At the r2SCAN+D4 level, a neutral oxygen monovacancy in Ag3O (P-31m) (supercell size: 24 atoms) shows a D(E) averaged from about 0.4 eV below to about 0.4 eV above E_F of 0.132 states/eV per atom.
According to HSE06, La2ScTiO6 (010) (P21/c) (11.3-Å-thick slab) has an IP of 3.68 eV.
At the r2SCAN level, MgGa5AlN2P5 (P1) (close pair) shows an a of 6.323 Å, a unit cell dimension b of 7.110 Å, a lattice parameter c of 12.01 Å and a shortest Mg···Mg pair distance d_min of 3.571 Å.
At the HSE06@PBE level, MgHf2O5 (001) (Cmcm) (10.4-Å-thick slab) shows a calculated VBM–CBM gap of 5.15 eV.